Simulation summary

| Crystal | System | Functional | Remark | Result |
|---|---|---|---|---|
| reaction Mo((CH₃)₃CN)2Cl₂* → Mo((CH₃)₃CN)Cl₂* + (CH₃)₃CN* on Mo(110) precovered with 6.8 Cl per nm² | 1.75 nm² cell | r2SCAN+rVV10//rev-vdW-DF2 | the same calculation in rev-vdW-DF2 missed its lab check on clean surfaces' barriers | transition-state energy referenced to the vapor-phase reactant -1.63 eV; change in transition-state energy from the clean surface, with both energies relative to the gas 4.03 eV |
| the reaction Ru(acac)2(CO)2* → Ru(acac)2(CO)* + CO* on Ru(0001) precovered with 3.8 NH per nm² | 1.59 nm² cell, acac: acetylacetonate | r2SCAN+rVV10//rev-vdW-DF2 | the same calculation in rev-vdW-DF2 missed its lab check on clean surfaces' barriers; any barrier to entering the layer is left out | transition-state energy referenced to the vapor-phase reactant -2.79 eV |